| crystal | functional | remark | log10 of the forward rate constant in s⁻¹ at 200 °C | log10 of the forward rate constant in s⁻¹ at 300 °C | log10 of the forward rate constant in s⁻¹ at 400 °C | log10 of the reverse rate coefficient in s⁻¹ per surface site at 300 °C, for unit coverages of the reacting species |
|---|---|---|---|---|---|---|
| CH<sub>2</sub>C(C)CHC* dissociation into CH<sub>2</sub>CCHC* and C* on Ru(0001) | harmonic transition-state theory on optB88-vdW//rev-vdW-DF2 | the same calculation in rev-vdW-DF2 missed its lab check on barriers | -2.2 | 0.5 | 2.4 | 1.1 |